DFT results

1. monoclinic BaMnSO (space group P2_1/m): HSE06 average of the 2 shortest interatomic distances from the Mn site 1.987 angstrom
2. monoclinic MnC2N2SeS (space group Cm): r2SCAN+rVV10 (remark: not the ground state) average of the 2 shortest interatomic distances from the Mn site 2.046 angstrom